PBE0@PBE run on Cd₃Zn₃SeTe₅ in Cm finished: calculated Eg^dir = 1.828 eV